Simulation summary

- GePtZr (#186): r2SCAN+rVV10 electronic DOS in a window of about ±0.2 eV centered on the Fermi energy 0.235 states/eV per atom